Simulation summary

Q: What does r2SCAN on r2SCAN+rVV10 geometries give for one CH4 molecule in Si44N62H26 supercell representing amorphous SiN:H with 20 at% H (remark: not checked against measurements; the glass is a bond-switching model)?
A: The median E_a for permeation (highest transition state on the easiest route through the glass vs. the free gas, n = 5 cells) is 4.12 eV and the overall diffusion barrier along the optimal minimum-energy path (MEP) through the glass, referenced to the lowest-energy site (5-cell median) is 3.40 eV.

Q: What does r2SCAN+rVV10 give for one He atom in Si32C16O48H32 model of organosilicate glass (SiCOH) in which one bridge in four is CH2 (migration bottleneck in a single cell, within a ring of 8 Si, 2 C and 6 O, nearest atom of the unperturbed glass 1.22 Å from the center, He–H the shortest contact at 2.13 Å) (remark: not checked against measurements; the glass is a bond-switching model)?
A: The permeation barrier (highest point on the lowest-barrier path through the glass, relative to the free gas) is 0.19 eV, the diffusion energy barrier ΔE_diff (top of the easiest pathway through the glass, with the lowest-energy site as zero) is 0.23 eV and the permeation-barrier zero-point correction ΔE_ZPE is 0.03 eV.

Q: What does r2SCAN on r2SCAN+rVV10 geometries give for one HF molecule in porous organosilica glass (SiCOH) with Me/Si = 2/3 (simulation cell: Si27C18O45H54) (at the bottleneck in one periodic cell, closest contact 2.40 Å between F of the gas and H of the glass, opening centred 2.25 Å from the nearest atom of the undisturbed structure) (remark: not checked against measurements; the glass is a bond-switching model; the top is approximate, as no saddle converged)?
A: The permeation barrier (highest point on the lowest-barrier path through the glass, relative to the free gas) is -0.19 eV and the diffusion energy barrier ΔE_diff (top of the easiest pathway through the glass, with the lowest-energy site as zero) is 0.23 eV.

Q: What does PBE0-D3(BJ) on r2SCAN+rVV10 geometries give for one H2 molecule in amorphous phase of Ta2O5 (at one cell's limiting aperture, a ring window of 5 Ta and 5 O atoms, centered 1.83 Å from the closest atom of the undeformed glass, nearest contact H–O 2.14 Å) (remark: not checked against measurements; a learned potential made the glass)?
A: The permeation barrier (highest point on the lowest-barrier path through the glass, relative to the free gas) is 0.24 eV and the diffusion energy barrier ΔE_diff (top of the easiest pathway through the glass, with the lowest-energy site as zero) is 0.41 eV.

Task: estimate the PBE0-D3(BJ) on r2SCAN+rVV10 geometries result for one H2 molecule in amorphous phase of HfO2 (at the bottleneck in one periodic cell, closest contact 1.70 Å between H of the gas and O of the glass, opening centred 1.46 Å from the nearest atom of the undisturbed structure) (remark: not checked against measurements; a learned potential made the glass; bonds of the glass change; for the intact gas, which may also react with the glass; the gas reacts beyond the saddle; a lower path may be missing).
Answer: permeation barrier (highest point on the lowest-barrier path through the glass, relative to the free gas) 2.34 eV and diffusion energy barrier ΔE_diff (top of the easiest pathway through the glass, with the lowest-energy site as zero) 1.98 eV

Q: What does r2SCAN+rVV10 give for one Ar atom in fluorosilicate glass (SiOF) with 7 atomic percent fluorine (model composition Si36F8O68) (at the bottleneck in one periodic cell, closest contact 2.76 Å between Ar of the gas and F of the glass, opening centred 2.44 Å from the nearest atom of the undisturbed structure) (remark: not checked against measurements; the glass is a bond-switching model)?
A: The permeation barrier (highest point on the lowest-barrier path through the glass, relative to the free gas) is 0.28 eV, the diffusion energy barrier ΔE_diff (top of the easiest pathway through the glass, with the lowest-energy site as zero) is 0.52 eV and the permeation-barrier zero-point correction ΔE_ZPE is 0.02 eV.

Q: What does r2SCAN on r2SCAN+rVV10 geometries give for one NH3 molecule in hydrogenated amorphous silicon carbide (SiC:H) with 42% H (modelled as Si40C44H60) (remark: not checked against measurements; the glass is a bond-switching model; in some cells a lower path may be missing)?
A: The median E_a for permeation (highest transition state on the easiest route through the glass vs. the free gas, n = 5 cells) is 1.49 eV and the overall diffusion barrier along the optimal minimum-energy path (MEP) through the glass, referenced to the lowest-energy site (5-cell median) is 1.76 eV.

Task: estimate the PBE0-D3(BJ) on r2SCAN+rVV10 geometries result for one Ar atom in a-SiCN:H with 21 at.% H (modeled as Si46N32C26H28) (migration bottleneck in a single cell, within a ring of 6 Si, 3 C and 3 N, nearest atom of the unperturbed glass 0.64 Å from the center, Ar–H the shortest contact at 2.30 Å) (remark: not checked against measurements; the glass is a bond-switching model; bonds of the glass change).
Answer: permeation barrier (highest point on the lowest-barrier path through the glass, relative to the free gas) 4.10 eV and diffusion energy barrier ΔE_diff (top of the easiest pathway through the glass, with the lowest-energy site as zero) 4.35 eV

Q: What does PBE0-D3(BJ) on r2SCAN+rVV10 geometries give for one Xe atom in organosilicate glass (SiCOH) with CH3/Si = 1 (Si22C22O33H66 model) (remark: not checked against measurements; the glass is a bond-switching model; in some cells what the saddle joins is unconfirmed, or the barrier is only a lower bound for its path, or one of the path's saddles is unconfirmed, so the barrier may be too low, or a lower path may be missing, or the top is approximate, as no saddle converged)?
A: The median E_a for permeation (highest transition state on the easiest route through the glass vs. the free gas, n = 5 cells) is 0.43 eV and the overall diffusion barrier along the optimal minimum-energy path (MEP) through the glass, referenced to the lowest-energy site (5-cell median) is 0.59 eV.

Q: What does r2SCAN on r2SCAN+rVV10 geometries give for one He atom in hydrogenated amorphous carbon (a-C:H) with 36% H (modelled as C96H54) (at one cell's bottleneck, centred 1.75 Å from the nearest atom of the undisturbed glass, closest contact He to H 1.84 Å) (remark: not checked against measurements; the glass is a bond-switching model)?
A: The permeation barrier (highest point on the lowest-barrier path through the glass, relative to the free gas) is 0.29 eV and the diffusion energy barrier ΔE_diff (top of the easiest pathway through the glass, with the lowest-energy site as zero) is 0.29 eV.

Task: estimate the PBE0-D3(BJ) on r2SCAN+rVV10 geometries result for one Kr atom in amorphous Si3N4 (remark: not checked against measurements; a learned potential made the glass; in some cells a lower path may be missing).
Answer: median E_a for permeation (highest transition state on the easiest route through the glass vs. the free gas, n = 5 cells) 8.39 eV and overall diffusion barrier along the optimal minimum-energy path (MEP) through the glass, referenced to the lowest-energy site (5-cell median) 6.86 eV

Task: estimate the rev-vdW-DF2 on r2SCAN+rVV10 geometries result for one H2 molecule in amorphous phase of Si2N2O (passing through a ring of 5 Si, 4 N and 1 O at one cell's bottleneck, centered 1.87 Å from the nearest atom of the glass before gas insertion, closest approach H to N 1.93 Å) (remark: not checked against measurements; a learned potential made the glass).
Answer: permeation barrier (highest point on the lowest-barrier path through the glass, relative to the free gas) 1.72 eV and diffusion energy barrier ΔE_diff (top of the easiest pathway through the glass, with the lowest-energy site as zero) 1.83 eV

Q: What does r2SCAN+rVV10 give for one H2O molecule in amorphous phase of HfSiO4 (bottleneck geometry for a single cell: centre to nearest atom of the empty glass 1.82 Å, ring composition 2 Hf, 5 Si and 7 O, shortest guest–glass separation H···O 1.77 Å) (remark: not checked against measurements; a learned potential made the glass; for the intact gas, which may also react with the glass)?
A: The permeation barrier (highest point on the lowest-barrier path through the glass, relative to the free gas) is 0.16 eV, the diffusion energy barrier ΔE_diff (top of the easiest pathway through the glass, with the lowest-energy site as zero) is 1.56 eV and the permeation-barrier zero-point correction ΔE_ZPE is 0.11 eV.

Task: estimate the rev-vdW-DF2 on r2SCAN+rVV10 geometries result for one CO2 molecule in amorphous SiO2 (at one cell's bottleneck, in a ring of 9 Si and 9 O atoms, centred 2.2 Å from the nearest atom of the undisturbed glass, closest contact C to O 2.49 Å) (remark: not checked against measurements; a learned potential made the glass).
Answer: permeation barrier (highest point on the lowest-barrier path through the glass, relative to the free gas) 0.71 eV and diffusion energy barrier ΔE_diff (top of the easiest pathway through the glass, with the lowest-energy site as zero) 1.14 eV

Task: estimate the PBE0-D3(BJ) on r2SCAN+rVV10 geometries result for one HF molecule in organosilica glass (SiCOH) with Si:CH3 = 3:1 (model composition Si30C10O55H30) (at the bottleneck in one periodic cell, closest contact 2.10 Å between F of the gas and H of the glass, opening centred 1.83 Å from the nearest atom of the undisturbed structure) (remark: not checked against measurements; the glass is a bond-switching model; the gas only turns or shifts at the saddle; a lower path may be missing).
Answer: permeation barrier (highest point on the lowest-barrier path through the glass, relative to the free gas) -0.02 eV and diffusion energy barrier ΔE_diff (top of the easiest pathway through the glass, with the lowest-energy site as zero) 0.42 eV

Task: estimate the r2SCAN+rVV10 result for one He atom in amorphous phase of Ga2O3 (at one cell's limiting aperture, a ring window of 5 Ga and 5 O atoms, centered 1.52 Å from the closest atom of the undeformed glass, nearest contact He–O 1.98 Å) (remark: not checked against measurements; a learned potential made the glass).
Answer: permeation barrier (highest point on the lowest-barrier path through the glass, relative to the free gas) 1.80 eV, diffusion energy barrier ΔE_diff (top of the easiest pathway through the glass, with the lowest-energy site as zero) 1.70 eV and permeation-barrier zero-point correction ΔE_ZPE 0.08 eV

Q: What does r2SCAN on r2SCAN+rVV10 geometries give for one H2O molecule in amorphous SiOCN with 11 at.% H (Si40O40N18C10H14 model) (at the bottleneck in one periodic cell, closest contact 2.18 Å between H of the gas and O of the glass, opening centred 3.09 Å from the nearest atom of the undisturbed structure) (remark: not checked against measurements; the glass is a bond-switching model; for the intact gas, which may also react with the glass; the top is approximate, as no saddle converged)?
A: The permeation barrier (highest point on the lowest-barrier path through the glass, relative to the free gas) is -0.32 eV and the diffusion energy barrier ΔE_diff (top of the easiest pathway through the glass, with the lowest-energy site as zero) is 0.30 eV.

Q: What does rev-vdW-DF2 on r2SCAN+rVV10 geometries give for one H2 molecule in amorphous phase of Al2O3 (remark: not checked against measurements; a learned potential made the glass)?
A: The median E_a for permeation (highest transition state on the easiest route through the glass vs. the free gas, n = 5 cells) is 2.06 eV and the overall diffusion barrier along the optimal minimum-energy path (MEP) through the glass, referenced to the lowest-energy site (5-cell median) is 1.85 eV.

Task: estimate the r2SCAN on r2SCAN+rVV10 geometries result for one Xe atom in phosphosilicate glass with one P to eight Si (modelled as Si32P4O74) (at one cell's bottleneck, in a ring of 8 Si and 8 O atoms, centred 1.81 Å from the nearest atom of the undisturbed glass, closest contact Xe to O 2.74 Å) (remark: not checked against measurements; the glass is a bond-switching model).
Answer: permeation barrier (highest point on the lowest-barrier path through the glass, relative to the free gas) 3.09 eV and diffusion energy barrier ΔE_diff (top of the easiest pathway through the glass, with the lowest-energy site as zero) 2.90 eV

Task: estimate the PBE0-D3(BJ) on r2SCAN+rVV10 geometries result for one CO molecule in amorphous SiOC (9 at.% C, no H, modeled as Si42C10O64) (in one cell's bottleneck window, ringed by 10 Si, 1 C and 9 O, centered 2.35 Å from the nearest glass atom before guest insertion, minimum guest–host separation 2.55 Å (C–O)) (remark: not checked against measurements; the glass is a bond-switching model; for the intact gas, which may also react with the glass).
Answer: permeation barrier (highest point on the lowest-barrier path through the glass, relative to the free gas) 0.49 eV and diffusion energy barrier ΔE_diff (top of the easiest pathway through the glass, with the lowest-energy site as zero) 0.84 eV

Task: estimate the r2SCAN+rVV10 result for one Ar atom in amorphous phase of AlN (remark: not checked against measurements; a learned potential made the glass; in some cells a lower path may be missing, or one of the path's saddles is unconfirmed, so the barrier may be too low).
Answer: median E_a for permeation (highest transition state on the easiest route through the glass vs. the free gas, n = 5 cells) 7.37 eV and activation energy for permeation with ZPE correction (peak of the most favourable route through the glass, measured from the free gas, median across 5 cells) 7.41 eV

Task: estimate the r2SCAN on r2SCAN+rVV10 geometries result for one HCl molecule in amorphous SiO2 with one OH group to six Si (modelled as Si36O75H6) (at one cell's bottleneck, centred 2.42 Å from the nearest atom of the undisturbed glass, closest contact H to O 2.29 Å) (remark: not checked against measurements; the glass is a bond-switching model; a lower path may be missing).
Answer: permeation barrier (highest point on the lowest-barrier path through the glass, relative to the free gas) 0.58 eV and diffusion energy barrier ΔE_diff (top of the easiest pathway through the glass, with the lowest-energy site as zero) 0.88 eV

Task: estimate the r2SCAN+rVV10 result for one Kr atom in a-SiCN:H with 39 at.% H (modeled as Si36N22C28H54) (at the bottleneck in one periodic cell, closest contact 2.40 Å between Kr of the gas and H of the glass, opening centred 1.34 Å from the nearest atom of the undisturbed structure) (remark: not checked against measurements; the glass is a bond-switching model).
Answer: permeation barrier (highest point on the lowest-barrier path through the glass, relative to the free gas) 2.25 eV, diffusion energy barrier ΔE_diff (top of the easiest pathway through the glass, with the lowest-energy site as zero) 2.58 eV and permeation-barrier zero-point correction ΔE_ZPE 0.02 eV

Task: estimate the PBE0-D3(BJ) on r2SCAN+rVV10 geometries result for one N2 molecule in amorphous SiBCN with 8 at.% H (Si28B24N54C8H10 model) (at the bottleneck in one periodic cell, closest contact 1.77 Å between N of the gas and H of the glass, opening centred 1.69 Å from the nearest atom of the undisturbed structure) (remark: not checked against measurements; the glass is a bond-switching model; for the intact gas, which may also react with the glass; what the saddle joins is unconfirmed; the top is approximate, as no saddle converged).
Answer: permeation barrier (highest point on the lowest-barrier path through the glass, relative to the free gas) 0.68 eV and diffusion energy barrier ΔE_diff (top of the easiest pathway through the glass, with the lowest-energy site as zero) 1.01 eV

Task: estimate the r2SCAN on r2SCAN+rVV10 geometries result for one He atom in amorphous phase of Nb2O5 (remark: not checked against measurements; a learned potential made the glass).
Answer: median E_a for permeation (highest transition state on the easiest route through the glass vs. the free gas, n = 5 cells) 0.58 eV and overall diffusion barrier along the optimal minimum-energy path (MEP) through the glass, referenced to the lowest-energy site (5-cell median) 0.58 eV

Task: estimate the PBE0-D3(BJ) on r2SCAN+rVV10 geometries result for one Kr atom in borophosphosilicate glass (BPSG) with 3 B and 2 P atoms per 14 Si atoms (Si28B6P4O75 cell) (bottleneck geometry for a single cell: centre to nearest atom of the empty glass 0.89 Å, ring composition 5 Si, 2 P and 7 O, shortest guest–glass separation Kr···O 2.79 Å) (remark: not checked against measurements; the glass is a bond-switching model; bonds of the glass change; counted from a lower form of the glass).
Answer: permeation barrier (highest point on the lowest-barrier path through the glass, relative to the free gas) 1.19 eV and diffusion energy barrier ΔE_diff (top of the easiest pathway through the glass, with the lowest-energy site as zero) 1.38 eV

Task: estimate the rev-vdW-DF2 on r2SCAN+rVV10 geometries result for one HF molecule in amorphous sp²-BN (at the bottleneck in one periodic cell, closest contact 1.88 Å between H of the gas and N of the glass, opening centred 1.84 Å from the nearest atom of the undisturbed structure) (remark: not checked against measurements; the glass is a bond-switching model; for the intact gas, which may also react with the glass; the gas reacts beyond the saddle).
Answer: permeation barrier (highest point on the lowest-barrier path through the glass, relative to the free gas) 2.34 eV and diffusion energy barrier ΔE_diff (top of the easiest pathway through the glass, with the lowest-energy site as zero) 2.86 eV

Task: estimate the PBE0-D3(BJ) on r2SCAN+rVV10 geometries result for one N2 molecule in amorphous phase of Al2SiO5 (bottleneck geometry for a single cell: centre to nearest atom of the empty glass 1.95 Å, ring composition 4 Al, 2 Si and 6 O, shortest guest–glass separation N···O 2.46 Å) (remark: not checked against measurements; a learned potential made the glass; bonds of the glass change).
Answer: permeation barrier (highest point on the lowest-barrier path through the glass, relative to the free gas) 2.19 eV and diffusion energy barrier ΔE_diff (top of the easiest pathway through the glass, with the lowest-energy site as zero) 2.00 eV

Q: What does rev-vdW-DF2 on r2SCAN+rVV10 geometries give for one He atom in amorphous phase of InGaZnO4 (at one cell's bottleneck, in a ring of 1 Ga, 1 In, 2 Zn and 4 O atoms, centred 1.58 Å from the nearest atom of the undisturbed glass, closest contact He to Zn 1.85 Å) (remark: not checked against measurements; a learned potential made the glass)?
A: The permeation barrier (highest point on the lowest-barrier path through the glass, relative to the free gas) is 1.83 eV and the diffusion energy barrier ΔE_diff (top of the easiest pathway through the glass, with the lowest-energy site as zero) is 1.58 eV.

Q: What does rev-vdW-DF2 on r2SCAN+rVV10 geometries give for one Ar atom in Si40O70 model of amorphous SiOₓ with x = 1.75 (at one cell's limiting aperture, a ring window of 7 Si and 7 O atoms, centered 1.96 Å from the closest atom of the undeformed glass, nearest contact Ar–O 2.60 Å) (remark: not checked against measurements; the glass is a bond-switching model)?
A: The permeation barrier (highest point on the lowest-barrier path through the glass, relative to the free gas) is 1.19 eV and the diffusion energy barrier ΔE_diff (top of the easiest pathway through the glass, with the lowest-energy site as zero) is 1.47 eV.

Q: What does r2SCAN on r2SCAN+rVV10 geometries give for one He atom in amorphous phase of Al3O3N (bottleneck geometry for a single cell: centre to nearest atom of the empty glass 0.97 Å, ring composition 4 Al, 1 N and 3 O, shortest guest–glass separation He···O 1.87 Å) (remark: not checked against measurements; a learned potential made the glass; bonds of the glass change)?
A: The permeation barrier (highest point on the lowest-barrier path through the glass, relative to the free gas) is 2.25 eV and the diffusion energy barrier ΔE_diff (top of the easiest pathway through the glass, with the lowest-energy site as zero) is 1.86 eV.